{"formula": "Li3Tl", "sg": "Fm-3m", "case": "+1% biaxial strain in the (111) plane", "xc": "PET-OMAD-S (machine-learned potential)", "remark": "without LO-TO splitting", "top optical phonon [cm⁻¹]": 345}
{"formula": "cubic RbSbF6 (rubidium hexafluoroantimonate)", "sg": "Fm-3m", "case": "lattice fixed to that of CsSbF6", "xc": "HSE06 hybrid DFT", "mean distance to the nearest neighbour [Å]": 2.038}
{"formula": "tetragonal NbSe2 (niobium diselenide)", "sg": "P4_2/mnm", "case": "pressure: 2.5 GPa", "xc": "OFR2", "density of states within about 0.2 eV of the Fermi level [states/eV per atom]": 0.602}
{"formula": "cubic Ca2PdPt", "sg": "Fm-3m", "xc": "HSE06 hybrid DFT", "volume [Å³ per atom]": 21.5}
{"formula": "orthorhombic PbSi4C", "sg": "Imm2", "case": "[010] axis strained uniaxially by -3.6%", "xc": "r2SCAN meta-GGA", "remark": "doubtful: the k-mesh, or the interpolation on it, may be too coarse", "lattice constant a [Å]": 3.475, "lattice constant c [Å]": 17.40, "shortest distance from C to its first shell of neighbours [Å]": 1.966, "longest distance from C to its first shell of neighbours [Å]": 1.966}
{"formula": "monoclinic Ag2In", "sg": "C2/m", "case": "lattice fixed to that of Mg2In", "xc": "DFT (PBEsol)", "remark": "doubtful", "mean Fermi velocity [10⁵ m/s]": 11.09}
{"formula": "tetragonal MnFePd", "sg": "I4mm", "xc": "EV93", "remark": "not the ground state", "net moment [μB per atom]": 2.28}
{"formula": "MgBeGe2As4", "sg": "I-4", "xc": "r2SCAN meta-GGA", "mean electron mass [electron masses]": 0.21}
{"formula": "rhombohedral Sn3AsO4F3", "sg": "R3", "xc": "r2SCAN meta-GGA", "density [g/cm³]": 4.536, "mean distance to the nearest neighbour [Å]": 1.901, "lattice constant a [Å]": 12.15, "lattice constant c [Å]": 4.745}
{"formula": "orthorhombic SrCaMgAs2", "sg": "Cmc2_1", "xc": "r2SCAN meta-GGA", "hole mass (harmonic mean over directions) [m_e]": 0.373, "highest zone-centre vibration of the computed cell [cm⁻¹]": 299.6}
{"formula": "cubic Cr3Si (trichromium silicide)", "sg": "Fm-3m", "xc": "DFT (PBEsol)", "density of states within about 0.2 eV of the Fermi level [states/eV per atom]": 0.844, "mean Fermi velocity [10⁵ m/s]": 2.956, "spin polarisation near the Fermi level [%]": -2.39, "shear modulus (Hill average) [GPa]": 92.58, "Young's modulus (Hill average) [GPa]": 245.3, "elastic constant C11 [GPa]": 300.3, "measured": "Cr3Si (Pm-3n): shear modulus 137 GPa, Young's modulus 350 GPa"}
{"formula": "orthorhombic NbInSn", "sg": "Cmcm", "xc": "r2SCAN+SOC", "energy of formation [eV per atom]": -0.02}